Compound; Space group; System; experimental value; Theory; Result
Mn3NSn; Pm-3m, #221; -; -; PBEsol; "crystal density 8.873 g/cm³; average nearest-neighbor distance 2.067 Å; unit cell dimension a 3.819 Å; Sn-site bond length averaged over the 12 nearest neighbours 2.700 Å"
Al3As3In2Sb2; R3m, #160; -; -; r2SCAN; "crystal density 4.689 g/cm³; average nearest-neighbor distance 2.561 Å; unit cell dimension a 4.267 Å; lattice constant c 52.48 Å; Sb-site bond length averaged over the 4 nearest neighbours 2.696 Å"
CsCl-type MgSc; -; -2% uniaxial deformation along [110]; -; r2SCAN; "crystal density 2.491 g/cm³; average nearest-neighbor distance 3.094 Å; shortest Sc nearest-neighbour distance 3.094 Å; d_max from Sc to its first coordination shell 3.121 Å; mean ε_trans 0.582 %"
magnesium fluoride; Imma, #74; input structure in space group C2/m; MgF2 (P42/mnm): density = 3.18 g/cm³ (Irtran-1); PBE; "crystal density 1.839 g/cm³; average nearest-neighbor distance 1.928 Å; unit cell dimension a 3.915 Å; lattice constant b 6.395 Å; lattice constant c 8.989 Å; shortest Mg–X distance (X any atom) 1.886 Å"
MgAl2; P-3m1; -; -; PBEsol; "crystal density 2.395 g/cm³; average nearest-neighbor distance 2.871 Å; unit cell dimension a 2.961 Å; lattice constant c 7.146 Å; Mg-site bond length averaged over the 12 nearest neighbours 2.974 Å"
Se4Te4VW3; P3m1, #156; -; -; rev-vdW-DF2; "crystal density 8.651 g/cm³; average nearest-neighbor distance 2.615 Å; unit cell dimension a 3.423 Å; lattice constant c 27.03 Å; V-site bond length averaged over the 6 nearest neighbours 2.592 Å"
B3 magnesium selenide; -; -; MgSe (cubic): density = 4.2 g/cm³; PBEsol; "crystal density 3.281 g/cm³; average nearest-neighbor distance 2.570 Å; unit cell dimension a 5.935 Å; Mg-site bond length averaged over the 4 nearest neighbours 2.570 Å"
O5TaV; Pmn21, #31; -; -; PBEsol; "crystal density 5.743 g/cm³; average nearest-neighbor distance 1.791 Å; unit cell dimension a 3.735 Å; lattice constant b 3.897 Å; lattice constant c 12.39 Å; V-site bond length averaged over the 6 nearest neighbours 1.930 Å"